Compound, Space group, Theory, Energy above the hull (EAH) [meV per atom], Crystal density [g/cm3]
KLiVF₆, "C2, monoclinic", r2SCAN+U, 11, 2.67
copper molybdate, "P1̄, triclinic", r2SCAN+U, 17, 4.84